{"formula": "(0001)-oriented α-Al2O3 with a hydroxylated surface (15.3 bridging OH sites/nm²)", "case": "band of the O-H stretch of hydrogen-bonded OH bonded to two Al and Hf (2 modes per cell) at the reacting site after the step O-H* + Hf(MeCp)2Me(OMe) → O-Hf(MeCp)2(OMe)* + CH4, cell area 1.4 nm²", "xc": "r²SCAN+rVV10", "remark": "not checked against measurements; the product may have lower forms", "IR intensity per cell with the field normal to the surface [km/mol]": 0.4}
{"formula": "Si0.5Ge0.5(100)-(2×1) with the dangling bond of each dimer atom saturated by one H", "case": "reaction GeH4 → GeH3* + H* (opening one of the surface's Si-Ge bonds), lateral cell area 1.22 nm², under 10 Pa of gas", "xc": "transition-state theory on HSE06-D3(BJ)//r²SCAN+rVV10", "remark": "r2SCAN+rVV10 missed its lab check on sticking probabilities; one random arrangement of the alloy; with estimated vibrations", "log10(net TOF / s⁻¹) at 150 °C, without competing reactions": -19.6, "log10(net TOF / s⁻¹) at 250 °C, without competing reactions": -15.3, "log10(net TOF / s⁻¹) at 350 °C, without competing reactions": -12.4, "log10(net TOF / s⁻¹) at 450 °C, without competing reactions": -10.3}
{"formula": "amorphous InGaZnO4 with a low mass density of 4.75 g cm⁻³", "case": "O atom (bonded to 1 In and 2 Ga; 2.72 Å from the defect) at an O vacancy holding one H (charge -1; as H on metal; the missing O was bonded to 2 Ga and 1 Zn; nearest metals Zn at 1.7 Å, Ga at 1.7 Å, Ga at 2.9 Å, Ga at 3.5 Å and In at 3.8 Å)", "xc": "HSE06 on r²SCAN geometries", "remark": "such values missed their lab check; a learned potential made the glass; metals trap two of the electrons, and in HSE06 such forms are almost never as stable as charge +1", "¹⁷O quadrupolar coupling constant C_Q [MHz]": 5.27}
{"formula": "non-crystalline In–Ga–Zn oxide with [In]:[Ga]:[Zn] = 3:1:2", "case": "In atom (bonded to 6 O at 2.08 to 2.43 Å), quenched, defect-free, sample ID 7", "xc": "LAK on r²SCAN geometries", "remark": "such values missed their lab check, which had only other elements; a learned potential made the glass", "C_Q(¹¹⁵In) [MHz]": 249}
{"formula": "Al2O3 on (0001)-oriented Al0.25Ga0.75N", "case": "O atom (bonded to 4 Al at 1.85 to 1.97 Å; 2.2 Å from the defect's centre; 2.6 Å into the amorphous Al2O3 from the interface at the Ga face (0001) of Al0.25Ga0.75N) at an O vacancy (charge 0; 0.8 Å into the amorphous Al2O3 from the interface at the Ga face (0001) of Al0.25Ga0.75N) in a stack", "xc": "HSE06", "remark": "one small model of the interface; the glass has partly ordered", "ground-state IAO charge of O [e]": -0.86}
{"formula": "gaseous SiCl3(acac)⁺", "case": "doublet, in loosely held pieces, cation of: (acetylacetonato)trichlorosilane", "xc": "ωB97X-D3(BJ)", "Si Hirshfeld charge [e]": 0.51, "Hirshfeld q_min(Cl) [e]": 0.00, "most positive stockholder (Hirshfeld) charge of any Cl atom [e]": 0.02, "Hirshfeld spin population on the Si atom": 0.01, "lowest Hirshfeld spin population on a single Cl atom": 0.00, "highest Hirshfeld spin population among the chlorine atoms": 0.92}
{"formula": "gaseous SiClBrI2", "case": "name: bromochlorodiiodosilane", "xc": "ωB97M-V//ωB97X-D3(BJ)", "VIE [eV]": 9.70}
{"formula": "β-Si3N4", "case": "Bi dopant on a Si site, spin magnetic moments of 1 and 0 μB in charge states 0 and -1, respectively, metastable in charge state 0", "xc": "r2SCAN", "remark": "it has rearranged away from the named sites; one charge is never the lowest (negative U); such energies were too low in their lab check", "vertical photoluminescence energy for electron capture at charge 0 [eV]": 2.92, "vertical optical transition energy for electron ionization at q = -1 [eV]": 4.56, "vertical emission energy for radiative hole capture at charge state -1 [eV]": 0.43, "vertical photoionization energy for hole emission from charge state 0 [eV]": 2.07}
{"formula": "oxygen interstitial defect in a-In-Zn-O, In/Zn = 2/1", "case": "site forming a peroxide O–O dimer in charge state 0, first O bound to In (2.11, 2.23 Å), second to Zn (1.97 Å) and In (2.20 Å), Fermi energy at the conduction band edge, with respect to ½O2", "xc": "HSE06", "remark": "a learned potential made the glass; not checked against measurements, and a related check on crystals missed; one site in one model", "defect formation energy, q = 0 [eV]": 0.71, "defect formation energy, q = -2 [eV]": 0.00}
{"formula": "N_i in an amorphous-Al2O3 stack bounded by W(110) electrodes, with 6.2 more O atoms per nm²", "case": "1.3 angstrom from the electrode's outer atomic plane at interface no. 1, 8.8×10¹³ per square centimetre", "xc": "r2SCAN", "remark": "one site in one model; the defect moves or rebonds away from this site; includes a wider rearrangement of the stack; not checked against measurements", "formation energy at the Fermi energy of the electrode, using the N2 molecule as the chemical potential reference [eV]": -1.97}
{"formula": "SiH(NH2)2–NHSiH3 + HF/H3O⁺ reaction in water (Si–N cleavage, cluster model of H-rich nitride or polysilazane)", "case": "3 further explicit waters, etchant at 1 mol/L, its parts already together, a second alternative to the lowest path found, associative path", "xc": "ωB97M-V/SMD//B3LYP-D4", "remark": "this method missed its lab check; ωB97M-V's Si-N barriers are far below those from measured etch rates", "Gibbs free energy barrier at 25 °C (largest rise from the reactants or any preceding minimum) [kJ mol⁻¹]": 30.9}
{"formula": "cubic TaC", "case": "Ti dopant on a Ta site", "xc": "PBEsol", "remark": "not checked against measurements", "change in defect formation energy at -1.5% volumetric strain under hydrostatic deformation [meV]": -61, "change in defect formation energy at +1.5% volumetric strain under hydrostatic deformation [meV]": 55, "strain-induced change in formation energy, (001) biaxial strain of -2% [meV]": -169, "strain-induced change in formation energy, (001) biaxial strain of +2% [meV]": 98, "ΔEf at -1% strain under uniaxial stress along [100] [meV]": -33, "ΔEf at +1% strain under uniaxial stress along [100] [meV]": 22}